First-principles data

* Ca3Li4Si4 (Immm, #71): a learned potential, harmonic, on a structure that the potential relaxed and DFT didn't lowest optical phonon at Γ (negative if imaginary) by a learned potential 69 cm⁻¹, highest phonon at Γ without the LO shift by a learned potential 447 cm⁻¹, lowest phonon among the waves that double the cell (negative if imaginary) by a learned potential 37 cm⁻¹, most imaginary phonon (negative, or 0 if there is none) by a learned potential 0 cm⁻¹, top of the phonon spectrum by a learned potential 452 cm⁻¹, mean phonon frequency by a learned potential 236 cm⁻¹